the gas-phase ligand exchange Ti(CH3)Cl3 + Al(C2H5)3 → Ti(C2H5)(CH3)Cl2 + Al(C2H5)2Cl by ωB97M-V//ωB97X-D3(BJ) (remark: not checked against measurements) → ΔH of reaction at 298 K -12.7 kJ/mol, ΔG_r at 1 bar and 100 °C -19.3 kJ/mol, ΔG_r at 1 bar and 200 °C -21.0 kJ/mol, ΔG_r at 1 bar and 300 °C -22.8 kJ/mol, ΔG_r at 1 bar and 400 °C -24.5 kJ/mol
amorphous SiOCN network in which 11% of the atoms are hydrogen (simulation cell Si40O40N18C10H14), reaction Si-N + H2S → Si-SH + H-N of one molecule with one Si-N bond, at one 1.74 Å bond picked as typical, with the attacked Si bonded to 2 O and 2 N, and the leaving N to 3 Si at angles of 107° and 124° to the bond by r²SCAN+rVV10 (remark: not checked against measurements; the glass is a bond-switching model) → insertion energy of the intact molecule from the gas phase to a site beside the bond in the empty glass -0.60 eV
bare Co(0001), surface Co atom (bonded to H and 9 Co, and to P of the adsorbate; 0.1 Å above the adsorbate-free surface's top heavy atom) beside intact adsorbed PH3, coverage 1.19 per nm² by RPBE ΔSCF on r²SCAN+rVV10 geometries (remark: its lab check passed, but had no case like this; its calibration, in a metal, may not carry over; at best metastable, as a reacted form is lower; about the mean of a spin-split line) → Co 2p3/2 BE (vs. E_F, one-point calibration to experiment) 778.33 eV
bare InAs(110), reaction Zn(CH3)2(g) → ZnCH3* + CH3* (dissociative adsorption; ZnCH3 goes to the As atom and CH3 to the In atom) at two bonded surface atoms (bare In and bare As), 1.57 nm² cell by r²SCAN+rVV10 → bond distance of the new Zn-As bond in the product state 2.32 angstrom, bond distance of the new C-In bond in the product state 2.17 angstrom
amorphous mixed oxide of indium, gallium and zinc in the atomic proportions 2:1:2, O atom (bonded to 2 In and 2 Zn; 3.82 Å from the defect) at an O vacancy (charge +2; the missing O was bonded to 2 In, 1 Ga and 1 Zn; nearest metals Ga at 1.6 Å, Zn at 1.9 Å, In at 2.5 Å, In at 2.7 Å and In at 3.3 Å) by r²SCAN (remark: not checked against measurements; a learned potential made the glass; includes a lasting rearrangement of the glass; without the cell's charged background, about 0.2 eV higher per unit of positive charge; with the core hole its sign may differ) → initial-state O 1s binding energy relative to the average for oxygen in the defect-free film -0.21 eV, initial-state O 1s core-level binding energy shift relative to the same atom in the defect-free structure 0.05 eV
amorphous mixed oxide of indium, gallium and zinc in the atomic proportions 1:2:1, O atom (bonded to 3 Ga; 3.28 Å from the defect) at interstitial H (charge -1; as a hydroxyl; nearest metals Ga at 2.4 Å, Ga at 2.4 Å, In at 2.8 Å, Ga at 2.9 Å and Ga at 3.0 Å) by r²SCAN (remark: such values missed their lab check; a learned potential made the glass; it may ionize in a larger cell; metals trap two of the electrons, and in HSE06 such forms are almost never as stable as charge +1; includes a lasting rearrangement of the glass) → ¹⁷O quadrupolar coupling constant C_Q 5.50 MHz, quadrupolar asymmetry parameter η_Q 0.72
amorphous In-Ga-Zn oxide (In:Ga:Zn = 4:1:1), In atom (neighbours O at 2.07, 2.09, 2.11, 2.14 and 2.15 Å; nearest metal In at 2.96 Å; 2.2 Å from the defect) at an O vacancy (charge +2; the missing O was bonded to 4 In; nearest metals In at 2.2 Å, In at 2.5 Å, In at 2.5 Å, In at 2.6 Å and In at 3.1 Å) by r²SCAN ΔSCF (remark: not checked against measurements; a learned potential made the glass; without the cell's charged background, about 0.2 eV higher per unit of positive charge) → indium 3d core-level binding energy minus its mean value in the film without defects 0.51 eV
Y-W co-doped m-Hf0.5Zr0.5O2 (P21/c), 6.25 cat% Y and 3.12 cat% W, stress-free, one quasi-random Zr15Hf14Y2WO64 cell by HSE06 on r²SCAN+rVV10 geometries (remark: not checked against measurements) → calculated band-gap energy (counting any defect levels) 3.88 eV
wurtzite AlN, aluminum–nitrogen divacancy, net spin 0 μB at charge 0 and 1 μB at charge -1 by HISS (remark: a lower electronic state was found; other motions may carry the capture; such barriers missed their lab check, and real ones can be far lower) → non-radiative hole-capture barrier by Marcus theory, starting from charge state -1 0.36 eV
polar orthorhombic (Pca21) ZrO2 with Sr on 6.25% of the cation sites and W on 6.25% of the cation sites, stress-free, one quasi-random Zr28Sr2W2O64 cell, uniform polarization reversal with the polar and spacer layers swapping roles by LDA (remark: not checked against measurements) → ferroelectric switching energy barrier 22.6 meV per formula unit, reaction energy of polarization switching, E_final − E_initial, without dopant rearrangement -5.3 meV per formula unit, spontaneous polarisation along c, taken as half the switched charge 55.2 μC cm⁻²
Si(100)-(2×1), with one F on each dimer atom, C atom (in C5H2F6O2; bonded to H and 2 C) of reacted hexafluoroacetylacetone (enol) (inserted into a surface Si-Si bond), coverage 0.85 per nm² by r²SCAN+rVV10 (remark: other products may be lower) → carbon–hydrogen bond length 1.08 angstrom, lower end of the C–C bond-length range 1.34 angstrom, max. C-C bond distance 1.50 angstrom, Δz above the uppermost heavy atom of the adsorbate-free surface 1.0 angstrom
clean (110) surface of tantalum, Cl atom (in ClH2Si; bonded to Si) of the adsorbed product of the step SiH2Cl2 → SiH2Cl* + Cl*, coverage 0.81 per nm² by PBEsol ΔSCF on r²SCAN+rVV10 geometries (remark: its lab check passed, but had no case like this; the product may have lower forms) → Cl 2p3/2 BE (vs. E_F, one-point calibration to experiment) 199.16 eV
hexagonal MoP [P-6m2, hexagonal], Cl interstitial, most stable site, Cl next to 3 Mo and 6 P, Cl taken from HCl with release of H2 by PBEsol on rescaled r²SCAN geometries (remark: not checked against measurements) → solution energy without ZPE correction 7.18 eV, ZPE-corrected solution energy (ZPE from r2SCAN) 7.21 eV
amorphous Ga-Zn oxide (Ga:Zn = 1:1), O atom (bonded to 2 Ga and 1 Zn; 3.69 Å from the defect) at an O vacancy (charge +2; the missing O was bonded to 2 Ga and 1 Zn; nearest metals Ga at 2.0 Å, Ga at 2.1 Å, Zn at 2.1 Å, Ga at 2.2 Å and Ga at 3.2 Å) by r²SCAN (remark: such values missed their lab check; a learned potential made the glass; includes a lasting rearrangement of the glass) → ¹⁷O quadrupolar coupling constant C_Q 5.97 MHz, quadrupolar asymmetry parameter η_Q 0.35
(101) surface of α-cristobalite SiO2 with 4.9 Q³ silanols/nm², band of the Si-O stretch of OH bonded to Si (mixed with the bend of OH bonded to Si; motion of the slab's own bonds; 7 modes per cell) at the reacting site before the step O-SiMe3* + BCl3 → O-BCl2* + SiMe3Cl (earlier: SiMe3(NMe2) binds at O-H and loses NMe2 as HNMe2), 1.6 nm² cell by GGA-PBEsol (remark: not checked against measurements; rough, from few k-points) → I_IR per cell (in-plane, x + y) 660 km/mol
Pd in place of one Ni atom 4.3 Å below the Al-terminated NiAl(100) surface by RPBE on rescaled rev-vdW-DF2 geometries (remark: the same calculation in rev-vdW-DF2 missed its lab check on pure metals; the clean slab may be magnetic) → substitution energy ΔE_sub (Pd source: solid Pd, Ni sink: bulk ferromagnetic Ni) -0.22 eV
4H-SiC [P63mc, hexagonal], complex of F at the C position and the F interstitial, on the quasi-cubic site of C, net spin 1 μB at charge +1 and 0 μB at charge 0 by HSE (remark: such values missed their lab check) → full width at half maximum of the emission band at 0 K for hole capture at charge 0 0.28 eV
entrance-channel complex of the gas-phase SiCl(OH)3 + H2O → Si(OH)4 + HCl protolysis, singlet by ωB97X-D3(BJ) → molar entropy at 298 K and 1 bar referenced to the isolated reactants -129.4 J/(mol K), Σq_Hirshfeld (atoms of reactant 1) -0.06 e
Y in place of Hf at the 180° domain wall on (010) in polar orthorhombic (Pca21) HfO2, with the tetragonal pattern kept and the polar layers in register, at +1% biaxial strain across the polar axis, charge -1, defect at (0, 0, 0) of the non-polar parent's cell, one defect per 53 Å² of wall by r²SCAN+rVV10 → minimum Y bond length at the lowest-energy domain-wall site 2.16 angstrom, AIM charge of Y (Bader partitioning) at its optimal site at the domain wall 2.25 e, smallest Y bond length, lower-energy domain 2.17 angstrom, q_Bader(Y) in the preferred domain 2.25 e
the reaction CO* → C* + O* on Mo(321) precovered with 9.0 CO per nm², 1.11 nm² cell by r²SCAN+rVV10//rev-vdW-DF2 (remark: the same calculation in rev-vdW-DF2 missed its lab check on clean surfaces' barriers; the layer has a lower arrangement that the search missed; the surface itself rearranges; counts from the reactant's rearranged layer; the search may have missed a lower arrangement of the layer; any barrier to entering the layer is left out; no saddle was found on the path) → apparent barrier along the proposed path, referenced to the gas-phase reactant -1.29 eV
WS2, recoiling W atom, 2H polytype, bonded to 6 S, 150-atom cell at 0 K, at r2SCAN+rVV10's lattice, kicked along [1 -0.71 -0.29 -0.73], 24° from pointing at a bonded neighbour, on a line that passes 1.0 Å from the S atom 2.2 Å ahead, one trajectory after a recoil of 18.8 eV by r²SCAN molecular dynamics → displacement of the primary knock-on atom from its lattice site at 10.43 fs 0.45 angstrom, displacement of the primary knock-on atom from its lattice site at 13.19 fs 0.56 angstrom, displacement of the primary knock-on atom from its lattice site at 19.23 fs 0.78 angstrom, displacement of the primary knock-on atom from its lattice site at 29.25 fs 1.07 angstrom, displacement of the primary knock-on atom from its lattice site at 41.56 fs 1.38 angstrom, displacement of the primary knock-on atom from its lattice site at 62.91 fs 1.88 angstrom
amorphous In-Ga mixed oxide with a molar In-to-Ga ratio of 1:5, Ga atom (bonded to 5 O; 3.97 Å from the defect) at an O vacancy (charge +2; the missing O was bonded to 1 In and 2 Ga; nearest metals Ga at 2.2 Å, In at 2.3 Å, Ga at 2.7 Å, Ga at 2.9 Å and Ga at 3.3 Å) by r²SCAN (remark: such values missed their lab check; a learned potential made the glass) → ⁷¹Ga C_Q -8.3 MHz, quadrupolar asymmetry parameter η_Q 0.79
the reaction CHCHCCHCC* → CCHCC* + C2H2* on Ir(100) by harmonic transition-state theory on r²SCAN+rVV10//rev-vdW-DF2 (remark: the same calculation in rev-vdW-DF2 missed its lab check on barriers) → log10 of the forward rate constant in s⁻¹ at 200 °C -0.4, log10 of the forward rate constant in s⁻¹ at 300 °C 2.0, log10 of the forward rate constant in s⁻¹ at 400 °C 3.6, lg(k_rev/s⁻¹) at 300 °C, site-normalised, unit coverages 1.6
AlH2(N(CH3)2) adsorbed on Al-terminated D023-ZrAl3(110) by detailed balance with unit sticking on RPBE//rev-vdW-DF2 (remark: the same calculation in rev-vdW-DF2 missed its lab check on binding energies) → common logarithm of the desorption rate coefficient k_des in s⁻¹ at 200 °C 1.1, common logarithm of the desorption rate coefficient k_des in s⁻¹ at 300 °C 4.0, common logarithm of the desorption rate coefficient k_des in s⁻¹ at 400 °C 6.1
the aqueous cleavage of the Si-B bond of SiF3-BH3⁻ (a cluster model of boron-doped silicon) by OH⁻, 3 further explicit waters, etchant at 1 mol/L, associative path by r²SCAN-D4/SMD//B3LYP-D4 (remark: this method missed its lab check; continuum solvation is poor at so high a charge) → ΔG_RC relative to isolated reactants (T = 25 °C) 37.7 kJ/mol, ΔG_TS1 relative to the sum of the isolated reactants (Si–O bond making, T = 25 °C) 61.9 kJ/mol, ΔG(INT1, adduct) at 25 °C relative to separated reactants 28.0 kJ/mol, ΔG‡(TS2, H transfer) measured from the separated reactants at 25 °C 91.1 kJ/mol, G(INT2, adduct) − G(separated reactants) at 25 °C 6.4 kJ/mol, ΔG(separated reactants → H-transfer TS3) at 25 °C 4.2 kJ/mol
decomposition of adsorbed SiCl3N(C(CH3)(NCH3))(CH3) to adsorbed SiCl2N(C(CH3)(NCH3))(CH3) and adsorbed Cl over the Co/Si-terminated (110) surface of CoSi2 by harmonic transition-state theory on RPBE//rev-vdW-DF2 (remark: the saddle is mainly another motion than the bond's breaking) → lg(k_rev/s⁻¹) at 300 °C, site-normalised, unit coverages -1.3, log10 of the reactive sticking coefficient at 300 °C -22.8
beta-Ga2O3 [C2/m, monoclinic], complex of Fe at the Ga position and Zn at the Ga position, in its lowest form at each charge by DD-r²SCAN (remark: the spin is unsure; the supercell may bias an open shell's anisotropy; not checked against measurements) → sensitivity of the defect formation energy to biaxial tensile strain in the (001) plane, charge state +1, electron chemical potential at the VBM 42 meV/%, dE^f/dε under [100] uniaxial tension, charge state +1, E_F = E_V 23 meV/%
β-Si3N4, Hg at the Si position, charge +1, spin 3/2, about C1 symmetry, nucleus: Si with 4 N at 1.71 to 1.75 Å, 4.2 Å from the atom with the most spin, mean of 2 alike by HSE (remark: the ground state is unsure; the isotropic part lacks core polarization) → A_iso(²⁹Si) 8.76 MHz, anisotropic ²⁹Si hyperfine constant b (A∥ = a + 2b) 0.15 MHz
bixbyite In2O3 [Ia-3, cubic], Cd at the In position, charge 0, spin 1/2, on the In site with 6 O at a mean 2.19 Å, about C2 symmetry, nucleus: In with 6 O at 2.13 to 2.20 Å, 4.14 Å from the atom with the most spin, mean of 2 alike by HSE (remark: the isotropic part lacks core polarization) → Fermi contact hyperfine parameter a of ¹¹⁵In -27.6 MHz, b(¹¹⁵In) (A∥ = a + 2b) -0.48 MHz
luzonite Ga3AlAs4 [P-43m, cubic], Sb at the Al position, an ordered alloy by DD-RSH-CAM → 0–0 transition energy for hole capture starting from charge state +1 0.97 eV, relaxation energy for hole capture in charge state +1 0.20 eV, average phonon energy for hole capture in charge state +1 25 meV, lower limit of the Huang-Rhys parameter for hole capture at q = +1 8.0, crossing-point barrier for nonradiative multiphonon hole capture by the center in charge state +1 0.75 eV, peak emission energy E_em for hole capture at charge +1 (if radiative) 0.77 eV
reaction Rh(acac)(cod)* → Rh(cod)* + acac* on Rh(211) precovered with 7.9 O per nm², 1.78 nm² cell, acac: acetylacetonate, cod: 1,5-cyclooctadiene by harmonic transition-state theory on r²SCAN+rVV10//rev-vdW-DF2 (remark: the same calculation in rev-vdW-DF2 missed its lab check on clean surfaces' barriers; any barrier to entering the layer is left out; only an estimate, as no saddle converged; the slab's lower magnetic state isn't used; may be too fast, as any rise to the separated fragments isn't counted) → log10 of the reactive uptake coefficient at 300 °C, excluding site blocking by the layer 0.0
amorphous mixed oxide of indium, gallium and zinc in the atomic proportions 1:4:1, O atom (neighbours Ga at 1.84 Å (which has 4 O), Ga at 1.88 Å (4 O), In at 2.15 Å (6 O)), defect-free, quenched sample 8 by r²SCAN (remark: not checked against measurements; a learned potential made the glass) → initial-state O 1s binding energy relative to the average for oxygen in the defect-free film -0.23 eV